DFT results

When the band of the umbrella of CH3 bonded to Si (3 modes per cell) at the reacting site after the step SiMe3(NMe2) → SiMe3* + NMe2* on bare α-quartz SiO2(0001), closed by siloxane bridges (1.4 nm² cell) is calculated with rev-vdW-DF2 (remark: such values missed their lab check in r2SCAN+rVV10; the product may have lower forms), the intensity-weighted mean harmonic frequency is 1237 cm⁻¹.